With HSE06, we obtain for NiAlF₅ [C2/m] a magnetic moment per atom of 0.00 μB/atom.
With PET-OMAD-S (machine-learned potential), we obtain for ScGaAlN₃ [P3m1] (shear strain of +1.8% between the [1-100] and [11-20] directions) a strain energy per atom of 1.596 meV atom⁻¹ and a shear stress τ of 2.934 GPa.
With HSE06, we obtain for a two-dimensional crystal of HfSnSeS₃ (uniaxial strain εyy = +0.8%, y in-plane and ⊥ shortest lattice vector) an electron affinity (EA) of 6.09 eV.
With GLLB-SC, we obtain for ordered Hf₀.₅Ti₀.₅O₂ [P-42₁m] (remark: doubtful) an average electron effective mass of 5.29 m₀.
Calculations on KNaFeF₄ [Amm2] (cell parameters taken from KNaMnF₄) with PBEsol yield a calculated band gap of 0.30 eV.
Calculations on B1 HfN with RPBE (remark: without LO-TO splitting) yield a highest optical phonon frequency at Γ of 473 1/cm.
Calculations on ordered Mg₀.₂Cd₀.₄Zn₀.₄Te [R3m] with MACE-MPA-0 (machine-learned potential) yield a C44 of 12.01 GPa.
With PBEsol, we obtain for NbWO4 [Cmmm] (+0.75% uniaxial strain along [100]) a maximum distance from W to its first-shell neighbors of 2.035 Å and a mean transverse normal strain of -0.125 %.